SiS2 (space group Pna21) / PBEsol / calculated smallest direct gap: 3.084 eV
CdH4O2Br2 (space group C2/m), on the lattice of MgH4O2Br2 / DSH / calculated smallest direct gap: 6.639 eV
MoW2N6 (space group C222) / optB88-vdW / calculated smallest direct gap: 0.878 eV
HfZrO4 (space group P-4m2), at 2.5 GPa / HSE06 / calculated smallest direct gap: 5.830 eV
ScAlPAs (space group R3m), +0.5% biaxial strain in the (11-20) plane / r2SCAN+D3(BJ)-ATM / calculated smallest direct gap: 1.756 eV
Te2P2S (space group R-3m) / HSE06+D3 / calculated smallest direct gap: 1.093 eV
BaSrSe2O6 (space group R-3), +1.5% uniaxial strain along [1-100], other dimensions held / r2SCAN / calculated smallest direct gap: 4.988 eV
Zn4SiGeO8 (space group F-43m) / r2SCAN / calculated smallest direct gap: 2.691 eV